With HISS, we obtain for NiAu2CuSn4 in C2/m a density of states within about 0.2 eV of the Fermi level of 0.257 states/eV per atom.
With DFT-PBEsol, we obtain for ZrTaFe7 in Cm a density of states within about 0.2 eV of the Fermi level of 1.018 states/eV per atom, a spin polarisation near the Fermi level of 3.77 % and a largest spin moment on one atom of 2.039 μB.
With DFT (r2SCAN), we obtain for Hf5Se3S in Cm a density of states within about 0.2 eV of the Fermi level of 0.430 states/eV per atom.
With r²SCAN+SOC, we obtain for an isolated sheet of MoReSe4 (uniaxial Δa/a0 = +1% at fixed transverse dimensions, with a the shortest lattice vector) a density of states within about 0.2 eV of the Fermi level of 0.555 states/eV per atom.